Simulation summary

rutile-type ZrO2 by DFT (PBEsol) → hole mass (harmonic mean over directions) 1.943 m_e
SiC3O8 (#5) by WC (remark: doubtful) → hole mass (harmonic mean over directions) 2.683 m_e
Li3PSO3 (#8) by TASK (remark: doubtful) → hole mass (harmonic mean over directions) 2.177 m_e
In2Al8N8SbAs (P-4) by DFT (PBEsol) (remark: doubtful) → hole mass (harmonic mean over directions) 2.027 m_e
InSbTe3 (#62) by rVV10 (remark: doubtful: the gap is so narrow that the bands may be inverted) → hole mass (harmonic mean over directions) 0.327 m_e
ordered PbS0.2Se0.8 (#87) by LDA (VWN) (remark: doubtful: the gap is so narrow that the bands may be inverted) → hole mass (harmonic mean over directions) 0.112 m_e
Mg4CdTe5 (R3m) by DFT (PBEsol) → hole mass (harmonic mean over directions) 0.362 m_e, shear modulus (Hill average) 12.09 GPa, Young's modulus (Hill average) 32.74 GPa, elastic constant C11 57.26 GPa, elastic constant C12 29.57 GPa
ordered Mg0.25Hg0.75Se0.25Te0.75 (#25) by r2SCAN meta-GGA (remark: doubtful: the gap is so narrow that the bands may be inverted) → hole mass (harmonic mean over directions) 0.398 m_e
SeS7 (#1) by HSE03 (remark: doubtful) → hole mass (harmonic mean over directions) 1.155 m_e
HfZrTiPtS8 (#10) by GFN1-xTB (tight binding) → hole mass (harmonic mean over directions) 1.562 m_e
Zn2HfO4 (#55) by TASK → hole mass (harmonic mean over directions) 1.503 m_e
Ca2PtO4 (#55) by r2SCAN meta-GGA (remark: doubtful) → hole mass (harmonic mean over directions) 2.080 m_e
MgAl2SnO6 (#146) by DFT (PBEsol) → hole mass (harmonic mean over directions) 1.769 m_e, shear modulus (Hill average) 110.8 GPa, Young's modulus (Hill average) 279.2 GPa, elastic constant C11 374.2 GPa, elastic constant C12 144.8 GPa, elastic constant C13 100.7 GPa
Sr2La2O5 (#64) by r2SCAN+D3(BJ)-ATM (remark: doubtful) → hole mass (harmonic mean over directions) 1.556 m_e
Y2Se3 (#15) by WC → hole mass (harmonic mean over directions) 0.432 m_e
ordered In0.75Ga0.25Te0.125Se0.875 (#8) by PBEsol+D3(BJ) → hole mass (harmonic mean over directions) 0.158 m_e